DFT results

## potassium sodium copper sulfide KNaCu2S2 (space group Imm2)
PBEsol results
remark: doubtful: the gap is so narrow that the bands may be inverted
electron effective mass: 0.10 m_e

## sodium lithium rhodium hydride Na2LiRhH6 (space group Fm-3m)
r²SCAN results
electron effective mass: 0.67 m_e

## Na2TaNbO6 (space group R3)
TASK results
electron effective mass: 0.77 m_e

## NbSe2Br2 (space group C2/m)
rVV10 results
remark: doubtful
electron effective mass: 0.53 m_e

## As4BGa7In4P8 (space group Fmm2)
PBEsol results
electron effective mass: 0.10 m_e

## Br4Cs2F2Ge (space group I4/mmm)
r²SCAN results
electron effective mass: 0.66 m_e

## calcium silver sulfide CaAg2S2 (space group P-3m1)
r²SCAN results
electron effective mass: 0.20 m_e

## CrPS3Te (space group C2/m), sheet, 1 layer
rVV10 results
electron effective mass: 0.50 m_e

## SrCaGe (space group P4/nmm)
TASK results
electron effective mass: 0.45 m_e

## potassium lithium antimonide K5LiSb2 (space group R-3m)
HISS results
electron effective mass: 0.18 m_e

## Al4In2PSb5 (space group Aem2)
r²SCAN results
remark: doubtful
electron effective mass: 0.13 m_e

## sodium indium gallium selenide Na2InGaSe4 (space group I-4)
r2SCAN+D3(BJ)-ATM+SOC results
electron effective mass: 0.25 m_e

## Bi2BrIO2 (space group P4mm), nanosheet, 1 layer
r2SCAN+D3(BJ) results
electron effective mass: 0.23 m_e

## cadmium mercury magnesium oxide CdHgMgO3 (space group Cc)
PBEsol results
remark: doubtful: the gap is so narrow that the bands may be inverted
electron effective mass: 0.09 m_e

## LiCN4H2O (space group P-1)
rVV10 results
remark: doubtful
electron effective mass: 4.96 m_e

## cesium lead chloride Cs2PbCl6 (space group P-3m1)
LDA results
electron effective mass: 0.67 m_e